DFT results

- V5Si (Cmmm): r²SCAN atomic volume 13.0 Å³ per atom
- Ba4ZnCuO6 (C2/m): PBEsol largest atomic spin magnetic moment 0.490 Bohr magnetons
- Ti2NbSi2 (P4/mbm): MS-PBEl ΔE_f -0.73 eV per atom
- HfScCo (Ima2): r²SCAN (remark: doubtful) mixing energy relative to Sc2Co and Hf2Co in the I4/mcm structure 31.69 meV per atom
- Al3BP3Sb (P3m1): PET-OMAD-S (machine-learned potential) C44 15.56 GPa, ν (Hill average) 0.366, calculated Vickers hardness (empirical relation) 3.532 GPa, polycrystalline longitudinal sound velocity 5.861 km s⁻¹, isotropic aggregate V_S 2.697 km s⁻¹, elastic-constant Debye temperature T_D 334.6 K
- ZrAgGa (Amm2): r²SCAN D_calc 8.148 g/cc, nearest-neighbor distance averaged over all atoms 2.737 angstrom, cell parameter a 3.140 angstrom, length of lattice vector b 4.490 angstrom, c 7.772 angstrom, mean bond length between the Zr site and its 14 nearest neighbours 3.046 angstrom
- SnPbGe3Si3 (Pm): GAM (remark: without LO-TO splitting) top zone-centre optical mode 346 cm-1
- Ba2HfS2Te2 (I4/mmm): PBEsol minimum optical phonon frequency ω_min at the Γ point (imaginary modes negative) 49.86 cm-1